r2SCAN predicts that BeTe (space group No. 186) has a calculated band gap of 2.56 eV. Experiment gives BeTe (F-43m) a band gap of 2.8 eV (indirect). HSE06 gives GaSiSe (space group No. 166) a calculated band gap of 1.57 eV. HSE06 predicts that Bi₂SnS₄ (space group No. 166) has a calculated band gap of 1.03 eV. Experiment gives Bi2SnS4 (hexagonal) a band gap of 0.54 eV. r²SCANh gives CdGa30P30S (space group R3) (no spin) a calculated band gap of 2.32 eV. HSE06 predicts that Fe₈Os₅Ir₃Al₃₁ (space group No. 25) has a calculated band gap of 0.79 eV. r²SCAN0 gives Rb₂KBa₂W₂O₈(AsO₄) (space group No. 2) a calculated band gap of 6.51 eV. r2SCAN predicts that KAuO₂ (space group No. 47) has a calculated band gap of 1.54 eV. HSE06 gives LiRu₂Os₃B₉ (space group No. 189) a calculated band gap of 0.00 eV. HSE06 gives CaPt₃O₆ (space group No. 71) a calculated band gap of 0.58 eV. HSE06 predicts that LaTcO₅ (space group No. 141) has a calculated band gap of 3.11 eV. r2SCAN gives Na4RuGe (space group P4/nmm) a calculated band gap of 0.00 eV. r2SCAN predicts that WRe₈C (space group No. 187) has a calculated band gap of 0.00 eV. HSE06 gives NdAsSe (space group No. 62) (remark: 4f levels left out) a calculated band gap of 0.00 eV. HSE06 gives Cs₂MgGeTe₄ (space group No. 5) a calculated band gap of 1.99 eV. HSE06 gives Ag₃Cu₃Pa₄Ta₂N₁₂ (space group No. 189) a calculated band gap of 1.85 eV. r²SCAN+rVV10 gives SnS (space group P41212) a calculated band gap of 0.78 eV. In the lab, SnS (phase not stated) shows a band gap of 1.1 eV (indirect, bulk). r²SCAN+rVV10 gives Sc₁₀O₆Se₉ (space group No. 12) a calculated band gap of 0.98 eV. HSE06 gives HgZn₂AsI₃ (space group No. 25) a calculated band gap of 1.81 eV. DD-r²SCANH with spin-orbit coupling gives B3 ZnO a calculated band gap of 3.13 eV. In the lab, ZnO (F-43m) shows a band gap of 3.27 eV (zinc blende). HSE06 gives LuYGaSbO₇ (space group No. 74) a calculated band gap of 4.37 eV. HSE06 gives NaGe3N4 (space group Pbca) a calculated band gap of 3.61 eV. HSE06 gives GeSe (space group No. 160) a calculated band gap of 0.61 eV. Experimentally, GeSe (orthorhombic, Pnma) has a band gap of 1.16 eV. HSE06+D3 gives RaSnS3 (space group Pnma) a calculated band gap of 1.81 eV. HSE06 gives Ba₁₂CoHf₁₀TaO₃₆ (space group No. 160) a calculated band gap of 4.47 eV.